Simulation summary

Calculations on BaCuO7V2 [Pnma] with r2SCAN yield a Ba phonon band center of 96 1/cm, a Cu phonon band center of 205 1/cm, a V phonon band center of 416 1/cm and an O phonon band center of 423 1/cm. With r2SCAN+U, we obtain for Cl2CoO2Sr2 [I4/mmm] a Sr phonon band center of 131 1/cm, a Co phonon band center of 203 1/cm, an O phonon band center of 362 1/cm and a Cl phonon band center of 156 1/cm. With r2SCAN, we obtain for C14 zirconium dialuminide [P63/mmc] a Zr phonon band center of 167 1/cm and an Al phonon band center of 281 1/cm. With r2SCAN, we obtain for BaF2O5TeW [P21/c] a Ba phonon band center of 84 1/cm, a W phonon band center of 193 1/cm, a Te phonon band center of 187 1/cm, an O phonon band center of 451 1/cm and a F phonon band center of 270 1/cm. With r2SCAN, we obtain for erbium oxyhydroxide [P21/m] an Er phonon band center of 146 1/cm, an O phonon band center of 415 1/cm and a H phonon band center of 1591 1/cm. Calculations on arsenic trioxide [P21] with r2SCAN+rVV10 yield an As phonon band center of 230 1/cm and an O phonon band center of 440 1/cm. With r2SCAN+rVV10, we obtain for yttrium sesquichloride [C2/m] an Y phonon band center of 145 1/cm and a Cl phonon band center of 182 1/cm. With r2SCAN, we obtain for YZrN2 [R-3m] an Y phonon band center of 197 1/cm, a Zr phonon band center of 192 1/cm and a N phonon band center of 450 1/cm. With r2SCAN, we obtain for dissakisite Al2CaHLaMgO13Si3 a Ca phonon band center of 207 1/cm, a La phonon band center of 127 1/cm, a Mg phonon band center of 323 1/cm, an Al phonon band center of 426 1/cm, a H phonon band center of 1715 1/cm and a Si phonon band center of 597 1/cm. With r2SCAN, we obtain for Ca3IrN3 [Cmcm] a Ca phonon band center of 209 1/cm, an Ir phonon band center of 140 1/cm and a N phonon band center of 433 1/cm. With r2SCAN, we obtain for BaNdGaO4 [P212121] a Ba phonon band center of 104 1/cm, a Nd phonon band center of 141 1/cm, a Ga phonon band center of 257 1/cm and an O phonon band center of 381 1/cm. With r2SCAN+rVV10, we obtain for Cu(NH3)2Br [C2/c] a Cu phonon band center of 138 1/cm, a N phonon band center of 584 1/cm, a H phonon band center of 1704 1/cm and a Br phonon band center of 72 1/cm. Calculations on Ca2N2S [C2/c] with r2SCAN yield a DOS-weighted average phonon frequency ωav of 298 1/cm, a θD (from mean phonon frequency) of 573 K, a largest phonon DOS gap of 1025 1/cm, a vibrational energy at 0 K of 55.5 meV per atom and a cV(298 K) of 0.756 J/(g K). With r2SCAN, we obtain for O6SiTeZn [P-31c] a Zn phonon band center of 143 1/cm, a Si phonon band center of 498 1/cm, a Te phonon band center of 267 1/cm and an O phonon band center of 524 1/cm. Calculations on Ba3Cu2O9Ru [P-3m1] with r2SCAN yield a DOS-weighted average phonon frequency ωav of 261 1/cm, a θD (from mean phonon frequency) of 501 K, a largest phonon DOS gap of 0 1/cm, a vibrational energy at 0 K of 48.5 meV per atom and a cV(298 K) of 0.410 J/(g K). Calculations on AlGa7Sb8 [F-43m] with r2SCAN+rVV10 yield a Ga phonon band center of 164 1/cm, an Al phonon band center of 285 1/cm and a Sb phonon band center of 129 1/cm. Calculations on AgF6Pd [P-1] with r2SCAN yield an Ag phonon band center of 144 1/cm, a Pd phonon band center of 270 1/cm and a F phonon band center of 308 1/cm. With r2SCAN, we obtain for BaCaO8Ru2 [R-3] a Ba phonon band center of 71 1/cm, a Ca phonon band center of 204 1/cm, a Ru phonon band center of 230 1/cm and an O phonon band center of 390 1/cm. Calculations on caoxite (CaC2O4·3H2O) with r2SCAN+rVV10 yield a Ca phonon band center of 221 1/cm, a H phonon band center of 1687 1/cm, a C phonon band center of 969 1/cm and an O phonon band center of 450 1/cm. Calculations on antimony telluride [P-3m1] with r2SCAN+rVV10 yield a Sb phonon band center of 91 1/cm and a Te phonon band center of 89 1/cm. With r2SCAN+rVV10, we obtain for BaIn2S2Te2 [Cccm] a Ba phonon band center of 76 1/cm, an In phonon band center of 119 1/cm, a Te phonon band center of 102 1/cm and a S phonon band center of 211 1/cm. With r2SCAN, we obtain for Ba2CaO4Sr [P2/m] a Ba phonon band center of 101 1/cm, a Sr phonon band center of 142 1/cm, a Ca phonon band center of 180 1/cm and an O phonon band center of 266 1/cm. With r2SCAN+rVV10, we obtain for wurtzite-stannite Ag2HgSe4Sn a DOS-weighted average phonon frequency ωav of 114 1/cm, a θD (from mean phonon frequency) of 219 K, a largest phonon DOS gap of 26 1/cm, a vibrational energy at 0 K of 21.3 meV per atom and a cV(298 K) of 0.227 J/(g K). Calculations on BeHgSe2 [I-42d] with r2SCAN yield a Hg phonon band center of 62 1/cm, a Be phonon band center of 437 1/cm and a Se phonon band center of 156 1/cm.